Simulation summary

Rb3YAs2S8 (P21) by r2SCAN+rVV10 → Rb 4p electron count per atom (filled states) 6.0, normalized first moment of the occupied Rb 4p projected density of states about the VBM -10.01 eV, Y 4d electron count per atom (filled states) 1.7, As 4s electron count per atom (filled states) 1.4, normalized first moment of the occupied As 4s projected density of states about the VBM -12.93 eV, As 4p electron count per atom (filled states) 2.8
vanadium trioxide (V₂O₃) (#61) by r2SCAN+U → V 3d electron count per atom (filled states) 3.1, normalized first moment of the occupied V 3d projected density of states about the VBM -2.61 eV, O 2p electron count per atom (filled states) 5.0, normalized first moment of the occupied O 2p projected density of states about the VBM -4.75 eV
Th2Mn12P7 (P-6) by DFT-r2SCAN → P 3p electron count per atom (filled states) 3.9, centroid of the occupied P 3p PDOS (EF = 0) -4.74 eV
Ni₃Mn₂As (#166) by DFT-r2SCAN → As 4p electron count per atom (filled states) 3.9, centroid of the occupied As 4p PDOS (EF = 0) -5.55 eV
Sn₄MoMg (#140) by DFT-r2SCAN → Mo 4d electron count per atom (filled states) 5.7, centroid of the occupied Mo 4d PDOS (EF = 0) -1.62 eV, Sn 5s electron count per atom (filled states) 1.5, centroid of the occupied Sn 5s PDOS (EF = 0) -6.96 eV, Sn 5p electron count per atom (filled states) 2.7, centroid of the occupied Sn 5p PDOS (EF = 0) -2.89 eV
AlIn₂Pt₂RhZr₃ (#38) by DFT-r2SCAN → Zr 4d electron count per atom (filled states) 2.9, centroid of the occupied Zr 4d PDOS (EF = 0) -2.54 eV, Rh 4d electron count per atom (filled states) 8.4, centroid of the occupied Rh 4d PDOS (EF = 0) -2.72 eV, Pt 5d electron count per atom (filled states) 8.8, centroid of the occupied Pt 5d PDOS (EF = 0) -4.01 eV
C₁₂H₁₈N₄NiO₃ (#2) by r2SCAN+rVV10 → C 2p electron count per atom (filled states) 2.7, normalized first moment of the occupied C 2p projected density of states about the VBM -5.78 eV, O 2p electron count per atom (filled states) 4.8, normalized first moment of the occupied O 2p projected density of states about the VBM -3.76 eV
Pt₂RuCr (#123) by DFT-r2SCAN → Cr 3d electron count per atom (filled states) 4.9, centroid of the occupied Cr 3d PDOS (EF = 0) -2.33 eV, Ru 4d electron count per atom (filled states) 7.2, centroid of the occupied Ru 4d PDOS (EF = 0) -2.74 eV, Pt 5d electron count per atom (filled states) 8.8, centroid of the occupied Pt 5d PDOS (EF = 0) -4.19 eV
SnRuY₄ (#15) by DFT-r2SCAN → Y 4d electron count per atom (filled states) 2.0, centroid of the occupied Y 4d PDOS (EF = 0) -1.64 eV, Ru 4d electron count per atom (filled states) 7.5, centroid of the occupied Ru 4d PDOS (EF = 0) -2.15 eV, Sn 5s electron count per atom (filled states) 1.4, centroid of the occupied Sn 5s PDOS (EF = 0) -7.49 eV
Cr₄MnCuSe₈ (#216) by DFT-r2SCAN → Cu 3d electron count per atom (filled states) 9.7, centroid of the occupied Cu 3d PDOS (EF = 0) -1.99 eV, Mn 3d electron count per atom (filled states) 5.3, centroid of the occupied Mn 3d PDOS (EF = 0) -3.36 eV, Cr 3d electron count per atom (filled states) 4.7, centroid of the occupied Cr 3d PDOS (EF = 0) -2.20 eV
CuSrTeO₅ (#15) by r2SCAN+U → O 2p electron count per atom (filled states) 5.1, normalized first moment of the occupied O 2p projected density of states about the VBM -2.42 eV
UTlCl₆ (#12) by r2SCAN+rVV10 → Cl 3p electron count per atom (filled states) 5.2, normalized first moment of the occupied Cl 3p projected density of states about the VBM -2.27 eV